Calculated properties

Crystal, Space group, Theory, Result
AlGaCu₄TiSc, #123, PET-OMAD-S (machine-learned potential), C44 70.80 GPa; Poisson's ratio (Hill) 0.336; longitudinal acoustic velocity (polycrystalline average) 5.110 km/s; polycrystalline transverse sound velocity 2.539 km/s; Θ_D (elastic) 354.4 K
Ga₂Ir₃Sr, #191, r²SCAN, C44 81.74 GPa; Poisson's ratio (Hill) 0.297; longitudinal acoustic velocity (polycrystalline average) 4.625 km/s; polycrystalline transverse sound velocity 2.487 km/s; Θ_D (elastic) 317.2 K
AgPd₂Hf, #123, GGA-PBEsol, C44 74.02 GPa
Cu₂AgZn₃, #123, PET-OMAD-S (machine-learned potential), C44 77.70 GPa; Poisson's ratio (Hill) 0.383; longitudinal acoustic velocity (polycrystalline average) 4.165 km/s; polycrystalline transverse sound velocity 1.812 km/s; Θ_D (elastic) 257.4 K
Ti4TaPd3, P4/mmm, PET-MAD-S 1.6 (machine-learned potential), C44 73.35 GPa; Poisson's ratio (Hill) 0.381; longitudinal acoustic velocity (polycrystalline average) 4.678 km/s; polycrystalline transverse sound velocity 2.049 km/s; Θ_D (elastic) 273.2 K
In4GaP2As3, R3m, GGA-PBEsol, C44 27.24 GPa; Poisson's ratio (Hill) 0.286; empirical-model Hv 4.643 GPa; longitudinal acoustic velocity (polycrystalline average) 4.435 km/s; polycrystalline transverse sound velocity 2.428 km/s; Θ_D (elastic) 272.2 K
GaNb₂Ta, #123, PET-OMAD-S (machine-learned potential), C44 68.34 GPa; Poisson's ratio (Hill) 0.331; longitudinal acoustic velocity (polycrystalline average) 4.729 km/s; polycrystalline transverse sound velocity 2.377 km/s; Θ_D (elastic) 309.2 K
AlW₃Zr₂, #166, SevenNet-0 (machine-learned potential), C44 40.24 GPa; Poisson's ratio (Hill) 0.385; longitudinal acoustic velocity (polycrystalline average) 4.719 km/s; polycrystalline transverse sound velocity 2.041 km/s; Θ_D (elastic) 259.2 K